MS-PBEl gives TaTiSTe₃ in P3m1, No. 156 a density of states N(E) averaged over approximately E_F ± 0.2 eV of 0.607 states/eV per atom.
r2SCAN meta-GGA predicts that PbCuAu₂Te₄ in I4̄2m, No. 121 has a density of states N(E) averaged over approximately E_F ± 0.2 eV of 0.489 states/eV per atom.
mBEEF gives CoTaZrSi₂ in I4̄m2, No. 119 a density of states N(E) averaged over approximately E_F ± 0.2 eV of 0.479 states/eV per atom, a near-E_F spin polarization of 3.07 % and a largest local spin magnetic moment μ_spin of 1.442 μ_B.
SCAN+rVV10 gives AlCu₃Ru in I4mm, No. 107 a density of states N(E) averaged over approximately E_F ± 0.2 eV of 0.684 states/eV per atom.
DFT (PBEsol) predicts that Ta2Ir5Co in Amm2 (-1% biaxial strain in the (001) plane) has a density of states N(E) averaged over approximately E_F ± 0.2 eV of 0.468 states/eV per atom, a ΔE vs. the undeformed cell of 6.439 meV atom⁻¹ and a ⟨σ_∥⟩ (tension positive) of -7.177 GPa.
DFT (PBEsol) gives Ni₆FeGe in P4/mmm, No. 123 (uniaxial strain ∥ [001]: +1.6%) a density of states N(E) averaged over approximately E_F ± 0.2 eV of 0.750 states/eV per atom, a near-E_F spin polarization of -40.46 %, a largest local spin magnetic moment μ_spin of 2.881 μ_B, a MCA energy (positive for easy-axis anisotropy) of 0.011 meV atom⁻¹, a K_u of 0.160 MJ/m³ and an element-resolved orbital moment for the most magnetic element of 0.051 μ_B.
DFT-LDA predicts that Sc₂NO in R3̄m, No. 166 has a density of states N(E) averaged over approximately E_F ± 0.2 eV of 0.270 states/eV per atom and a mean carrier speed at the Fermi energy of 6.720 10⁵ m/s.
DFT (PBEsol) predicts that infinite-layer FeCaO₂ in P4/mmm, No. 123 (P = 4 GPa) (remark: doubtful) has a density of states N(E) averaged over approximately E_F ± 0.2 eV of 0.443 states/eV per atom and a mean carrier speed at the Fermi energy of 3.866 10⁵ m/s.
DFT (PBEsol) predicts that Ti₂U in Fd3̄m, No. 227 has a density of states N(E) averaged over approximately E_F ± 0.2 eV of 2.136 states/eV per atom, a shear modulus (VRH average) of 35.28 GPa, a polycrystalline Young's modulus (Hill) of 95.70 GPa, a Poisson's ratio from the Hill-averaged bulk and shear moduli of 0.356, a longitudinal wave velocity of the polycrystalline aggregate of 3.897 km/s and a transverse elastic wave velocity in the polycrystal of 1.842 km/s.
r2SCAN meta-GGA predicts that Cu₅Ge in C2/m, No. 12 has a density of states N(E) averaged over approximately E_F ± 0.2 eV of 0.281 states/eV per atom.
DFT (PBEsol) gives Co₃Cr in Pm3̄m, No. 221 a density of states N(E) averaged over approximately E_F ± 0.2 eV of 1.457 states/eV per atom, a mean carrier speed at the Fermi energy of 2.060 10⁵ m/s, a shear modulus (VRH average) of 173.2 GPa, a polycrystalline Young's modulus (Hill) of 434.3 GPa, an elastic constant C11 of 459.1 GPa and an elastic constant C12 of 211.4 GPa.
mBEEF predicts that Pt7Co in Fm-3m (on the lattice of Ru7Co) has a density of states N(E) averaged over approximately E_F ± 0.2 eV of 1.004 states/eV per atom, a near-E_F spin polarization of -11.64 % and a largest local spin magnetic moment μ_spin of 2.238 μ_B.